[SevenNet-0 (machine-learned potential)] TaVSi (P4/nmm, tetragonal): incompressibility = 193 GPa
[PET-OMat-S (machine-learned potential)] TiTa4Re5 (P4/mmm): enthalpy of formation = -0.4 eV per atom